First-principles data

harmonic transition-state theory on RPBE//rev-vdW-DF2 gives H2O(ads) → OH(ads) + H(ads) on NiAl(110) with mixed Al/Ni termination a log10(k_1/s⁻¹), forward step, T = 200 °C of 6.8, a log10(k_1/s⁻¹), forward step, T = 300 °C of 7.7, a log10(k_1/s⁻¹), forward step, T = 400 °C of 8.4, a log10 of the reverse rate constant in s⁻¹ at 300 °C, per site at unit coverages of 5.2 and a log10 of the reactive sticking probability at 300 °C of -6.1. r2SCAN+rVV10 predicts that Cu_{Al} in cubic ordered In0.75Al0.25As [P-43m] (alloy with an ordered atomic arrangement) (remark: this charge state isn't settled) has a closest copper–arsenic distance, charge state 0 of 2.36 Å and a magnitude of the Cu displacement from its lattice site for defect charge 0 of 0.07 Å. r2SCAN ΔSCF on r2SCAN+rVV10 geometries gives a C atom (in C2H5; bonded to 2 H and C, and to 3 Mo of the surface) of the adsorbed product of the step ZnEt2 → ZnEt* + Et* on clean Mo(110) surface (coverage 0.89 × 10¹⁴ cm⁻²) (remark: not checked against measurements; the product may have lower forms) a ΔBE (C 1s, adsorbate-free surface WF added) vs. C bonded to 3 H and C in DEZn gas of -1.16 eV, an initial-state part of the C 1s shift (relative to C bonded to 3 H and C in gaseous ZnEt2, after adding the adsorbate-free surface's work function) of 2.38 eV and a final-state (screening) part of the C 1s shift (relative to C bonded to 3 H and C in gaseous ZnEt2, after adding the adsorbate-free surface's work function) of -3.54 eV. HSE06 predicts that the (F_{O}–Li_{Zn}) defect complex in monoclinic ZnGaInO4 [P2/m] (Ga and Zn ordered in rows, charge +1, spin 1/2, on the O site with 3 In and 1 Zn at a mean 2.12 Å, about Cs symmetry, nucleus: F with 1 Li at 2.08 Å and 3 In at 2.28 to 2.32 Å, part of the defect, 2.83 Å from the atom with the most spin) (remark: in a test radical the isotropic part was over 25% off the all-electron value) has a ¹⁹F principal hyperfine coupling constant (smallest in magnitude) of -12.5 MHz, a principal value of A(¹⁹F) with the second-largest magnitude of -13.7 MHz, a ¹⁹F principal hyperfine coupling constant (largest in magnitude) of 18.7 MHz and a core-polarisation correction to a_iso(¹⁹F) of -5.29 MHz. r2SCAN gives polar orthorhombic (Pca21) ZrO2 with Cd on 3.12% of the cation sites and compensating vacancies on 1.56% of the O sites (stress-free, one quasi-random Zr31CdO63 cell, single domain, axis 1 the long one and 3 along the polarization as counted from fluorite) (remark: not checked against measurements) an elastic constant C11 of 342 GPa, an elastic constant C22 of 370 GPa, an elastic constant C33 of 372 GPa, an elastic constant C23 of 125 GPa, an elastic constant C13 of 105 GPa and an elastic constant C12 of 134 GPa. rev-vdW-DF2//r2SCAN+rVV10 gives the reaction N-H* + MoCl5 → N-MoCl4* + HCl at a full inhibitor layer of acetic acid (bound by AcOH + NH2* → C2H3O2* + NH3; 4.3 per nm²) on amorphous Si3N4 with surface densities of 4.3 NH2 and 4.3 NH per nm² (in-plane cell area 1.16 nm²) (remark: not checked against measurements; its edge-sharing tetrahedra may be unusually reactive; one patch of a glass that a learned potential made; the by-product is still bonded; the slab has a lower form) an energy change on going from the separated reactants to an intermediate that retains the by-product of -0.57 eV. PBE0-D3(BJ)/SMD//B3LYP-D4 predicts that Si–N bond cleavage in Si(NH2)2F-NHSiH3 (silicon nitride cluster model) via acid hydrolysis with aqueous H3O⁺ (with 4 extra explicit water molecules and 1 M etchant, via an associative route) (remark: this method missed its lab check; the change with temperature is unreliable; probably overstates the barrier, as another protonated group would leave first; ωB97M-V's Si-N barriers are far below those from measured etch rates) has a log10(k_Eyring/s⁻¹) per bond at 80 °C with 1 mol/L etchant of 8.5 and a log10(k_Eyring/s⁻¹) per bond at 160 °C with 1 mol/L etchant of 8.1. HSE06-D3(BJ)//r2SCAN+rVV10 predicts that the reaction O-H* + O-Hf(NEtMe)3* → (O)2Hf(NEtMe)2* + HNEtMe (later ligand exchange; following O-H* + Hf(NEtMe)4 → O-Hf(NEtMe)3* + HNEtMe; the grafted Hf is bonded to one O and one OH of the surface) on hydroxylated hexagonal La2O3(0001) with a surface OH concentration of 10.0 × 10¹⁴ cm⁻² (in-plane supercell area 1.20 nm²) (remark: not checked against measurements) has a reaction energy including product desorption of 0.39 eV, an E_rxn to the isolated products, best site sampled of 0.30 eV, a reaction energy to the adsorbed products, before desorption of -0.45 eV and an E_des of the gaseous product of 0.84 eV. PBEsol predicts that sphalerite-structure Al0.83Sc0.17N:Lu (12.5 at.% of cations) (stress-free, Al34Sc8Lu6N48 SQS supercell, one configuration) (remark: not checked against measurements) has an a of 4.542 Å. PBEsol ΔSCF on r2SCAN+rVV10 geometries predicts that an O atom (in HO2; bonded to H and O, and to Zr of the surface) of reacted H2O2 (split into HO2 (on Zr) and H (on O)) on clean m-ZrO2(-111) (coverage 0.75 × 10¹⁴ cm⁻²) (remark: not checked against measurements; other products may be lower; less sure, as electrons probably drifted into a level that the hole pulls down) has a BE(O 1s) − BE(O 1s of O bonded to H and O in gaseous H2O2) of -2.40 eV. rev-vdW-DF2 gives C–N bond scission in CN* to give C* + N* on Rh(111) at a precoverage of 6.0 N nm⁻² (slab cell with a surface area of 1.01 nm²) (remark: this method missed its lab check on clean surfaces' barriers; the layer rearranges into a lower form than its reference; the layer has a lower arrangement that the search missed) a reverse activation barrier from the separately adsorbed products of 1.63 eV. r2SCAN with HSE06 band edges predicts that Er_{Si} in zinc-blende Ge0.5Si0.5 (remark: not converged with the cell's size; a charge may not be stable; this method missed its lab check; 4f levels left out) has a (+/0) thermodynamic transition level above the valence band edge of 0.28 eV, a (+/0) thermodynamic transition level below the conduction band edge of 0.82 eV, a (0/-) thermodynamic transition level above the valence band edge of 0.48 eV and a (0/-) thermodynamic transition level below the conduction band edge of 0.61 eV. RPBE//r2SCAN+rVV10 predicts that the reaction C6H17N2Si* + H2O → SiMe2(NMe2)2 + OH* at a full inhibitor layer of bis(dimethylamino)dimethylsilane (bound by SiMe2(NMe2)2 → SiC6H17N2* + ½ H2; 1.9 per nm²) on bare Ru(0001) (1.57 nm² cell) (remark: r2SCAN+rVV10 missed its lab check on layers' densities and losses; the reference surface relaxed to a lower form) has a barrier height measured from the adsorbed state of 0.91 eV, a saddle-point energy relative to the isolated reactants of 1.15 eV, a reaction energy with the products still adsorbed, referenced to the separated reactants of 0.37 eV, a reaction energy to the fully separated products, referenced to the separated reactants of -1.75 eV and a product desorption energy of -2.12 eV. ωB97X-D3(BJ) gives the gas-phase oxidative addition Ir(EtCp) + Si2H6 → Ir(EtCp)(SiH3)2 a reaction entropy ΔS_r (298 K, 1 bar) of -182.1 J/(mol K) and a ΔZPVE from reactants to products of 8.9 kJ mol⁻¹. optB86b-vdW predicts that monolayer WSe2 capped with one WSSe layer (S-W-Se, Se facing up) in AbA BaB stacking order (site order bottom to top, uppercase = anion, coherently strained layers) (remark: not checked against measurements) has a ΔV (top vacuum − bottom vacuum) of 641.9 mV, an in-plane rigid-layer mode frequency of 15.6 1/cm and an out-of-plane rigid-layer mode frequency of 27.5 1/cm. HSE06 gives the (Va_{Al}–H_{i}) defect complex in wurtzite AlN (charge 0, spin 1, about Cs symmetry, nucleus: H with 1 N at 1.03 Å, part of the defect, 2.65 Å from the atom with the most spin) a ¹H A-tensor principal component of least magnitude of 1.07 MHz, a ¹H hyperfine parameter A_2 (principal values ordered by magnitude) of -1.93 MHz and a largest-magnitude principal value of the ¹H hyperfine tensor of 3.02 MHz. HSE06 on r2SCAN geometries gives a Zn atom (bonded to 4 O; 3.84 Å from the defect) at interstitial H (charge -1; as H on metal; nearest metals Zn at 1.6 Å, Zn at 1.8 Å, In at 2.2 Å, Zn at 2.6 Å and Zn at 3.4 Å) in amorphous In-Zn-O with In:Zn = 1:3 (remark: such values missed their lab check; a learned potential made the glass; usually not the lowest form at this charge; includes a lasting rearrangement of the glass) a nuclear quadrupole coupling constant C_Q of ⁶⁷Zn of 12.3 MHz. ωB97M-V//r2SCAN+rVV10 gives butanal adsorbed on a-Al2O3 (7.2 OH/nm²) (in-plane cell area 1.11 nm²) (remark: not checked against measurements; includes a surface proton's move; one patch of a glass that a learned potential made; the slab has a lower form) an adsorption energy of the intact molecule, negative when bound of -1.22 eV. HSE06 (partly with r2SCAN force constants) + T-matrix and Boltzmann transport predicts that Nb_{C} in cubic diamond (C) (RTA at 300 K, q = -1, S = 2/2, n_def = 1×10²⁰ cm⁻³, without phonon–carrier scattering) (remark: the same calculation in r2SCAN missed its lab check on dopants that give free carriers; leaves out scattering by the defect's spin or reorientation; from a small supercell, whose images affect the defect strongly) has a frequency below which phonons contribute 50% of κ_L of 10 THz and a phonon mean free path ℓ at which the normalised accumulated κ is 50% of 200 nm. RPBE ΔSCF on r2SCAN+rVV10 geometries predicts that a C atom (bonded to H and 2 C; one of 2 alike) of intact adsorbed Pt(MeCp)Me3 on bare (110) face of RuAl (coverage 1.00 × 10¹⁴ cm⁻²) (remark: not checked against measurements; partly dissociated, with a bond stretched by over 18%; at best metastable, as a reacted form is lower) has a core-level C 1s binding-energy shift (relative to C bonded to H, 2 C and Pt in gaseous Pt(MeCp)Me3, 1.42, 1.43 and 2.33 Å from its heavy neighbours, after adding the adsorbate-free surface's work function) of -1.82 eV. r2SCAN+rVV10//rev-vdW-DF2 predicts that Si3H8(ads) → SiH3SiHSiH3(ads) + H(ads) on CoSi(100) with mixed Co/Si termination (remark: not checked against measurements; an adsorbate has partly split; the slab's lower magnetic state isn't used) has a ΔE_r (each adsorbed species calculated separately) of -0.42 eV. r2SCAN+rVV10 predicts that WF6 on the hydroxylated (111) surface of cubic bixbyite Y2O3, 3.1 bridging OH nm⁻² (not dissociated, surface concentration 0.52E14 cm-2) (remark: a bond of the surface opens) has a slab deformation energy of 5.21 eV, a ΔE_def of the adsorbate of 5.17 eV, an interaction term of the adsorption energy, with adsorbate and surface in their deformed geometries of -13.94 eV and a ΔE_c,nl on adsorption (nonlocal dispersion term) of -0.41 eV. transition-state theory on HSE06-D3(BJ)//r2SCAN+rVV10 gives the reaction [C4H9O3P]H* + HfCl4 → [C4H9O3P]HfCl3* + HCl at a full inhibitor layer of butylphosphonic acid (bound by BuPO3H2 + OH* → PC4H10O3* + H2O; 3.3 per nm²), less one molecule per cell, on amorphous HfO2 with 6.7 OH per nm² (1.19 nm² cell, gas at 10 Pa) (remark: not checked against measurements; one patch of a glass that a learned potential made; the reference layer relaxed to a lower form; with estimated vibrations) a log10 of the site-normalized net reaction rate in s⁻¹ at 150 °C, with competing channels neglected of 1.6, a log10 of the site-normalized net reaction rate in s⁻¹ at 250 °C, with competing channels neglected of 3.6 and a log10 of the site-normalized net reaction rate in s⁻¹ at 350 °C, with competing channels neglected of 4.0. rev-vdW-DF2//r2SCAN+rVV10 gives the reaction Zr(NMe2)4 → Zr(NMe2)3* + NMe2* (Zr(NMe2)4 = tetrakis(dimethylamido)zirconium) at a full inhibitor layer of (dimethylamino)trimethylsilane (bound by SiMe3(NMe2) → SiC5H14N* + ½ H2; 2.0 per nm²) on clean W(110) surface (in-plane cell area 1.48 nm²) (remark: not checked against measurements; other bonds change too; the inhibitors move aside, over an unknown barrier) a saddle-point energy relative to the isolated reactants of 0.97 eV, a barrier height measured from the adsorbed state of 1.55 eV, a shift of the transition-state energy by the inhibitor, inhibited less uninhibited surface, each at its best site of 4.13 eV and a reaction energy with the products still adsorbed, referenced to the separated reactants of 0.28 eV. r2SCAN + a Boltzmann size-effect model predicts that D019 YAl3 [P6_3/mmc] (single-crystalline, (10-10) top surface, I ∥ [0001], specularity parameter p = 0 at all surfaces) (remark: not checked against measurements; its bulk resistivity comes from a calculation that missed its lab check) has a thin-film resistivity at 295 K and 5 nm thickness of 14.4 micro-ohm cm, a thin-film resistivity at 295 K and 10 nm thickness of 12.1 micro-ohm cm and a thin-film resistivity at 295 K and 20 nm thickness of 10.7 micro-ohm cm. r2SCAN+rVV10 predicts that a free-standing (001) film of 2 cation layers cut from monoclinic (P21/c) Hf0.5Zr0.5O2 (Hf and Zr in alternate planes, in-plane lattice relaxed, with areas as cut, bare) (remark: not checked against measurements; the film left that phase as it relaxed, and what it became depends on the search) has a vertical distance from cation layer 1 to cation layer 2, counted from the surface and averaged over the upper and lower faces of 2.402 Å. r2SCAN gives Ti_{Sn} in cassiterite (SnO2) (neutral charge state) a Ti displacement from the ideal lattice site of 0.00 Å. PBE0-D3(BJ)//ωB97X-D3(BJ) predicts that gaseous VBr (name: vanadium monobromide) (remark: not checked against measurements; a ground state's spin is unsure) has an electron affinity E(optimized neutral) − E(optimized anion) of 1.00 eV and a vertical electron detachment energy of the anion of 1.07 eV. ωB97X-D3(BJ) gives gaseous Sn(NHMe)(NEtMe)⁺ (doublet, cation of: (ethylmethylamido)(methylamido)tin) a zero point energy (ZPE) of 4.441 eV. r2SCAN-D4//ωB97X-D3(BJ) predicts that the product complex of the gas-phase reaction Hf(CH3O)(MeCp)2(CH3) + Si(NH2)4 → Hf(MeCp)2(CH3)(NH2) + Si(NH2)3(OCH3) (singlet; second reactant: a molecular model of an amino group; surface modeled: silicon nitride) (remark: not checked against measurements) has a ΔH_298 with respect to the isolated reactants of -15.4 kJ mol⁻¹. B2GP-PLYP-D3(BJ)//ωB97X-D3(BJ) predicts that the gas-phase ion-pair formation e⁻ + FeI(CO)3 → Fe(CO)3⁺ + I⁻ + e⁻ (remark: not checked against measurements; a ground state's spin is unsure) has a thermochemical threshold E_th(0 K) of 7.01 eV. transition-state theory on ωB97M-V//r2SCAN+rVV10 gives the reaction O-Hf(C5H5)(NMe2)2* → O-Hf(C5H5)(NMeCH2)* + HNMe2 (hydrogen transfer between ligands; following O-H* + HfCp(NMe2)3 → O-Hf(C5H5)(NMe2)2* + HNMe2; the grafted Hf is bonded to one O of the surface) on hydroxylated α-cristobalite SiO2(101) with 4.9 single silanols per nm² (in-plane supercell area 1.63 nm²) (remark: not checked against measurements) a log10 of the rate constant in s⁻¹ at 100 °C of -8.3, a log10 of the rate constant in s⁻¹ at 200 °C of -3.8, a log10 of the rate constant in s⁻¹ at 300 °C of -0.9 and a log10 of the rate constant in s⁻¹ at 400 °C of 1.2.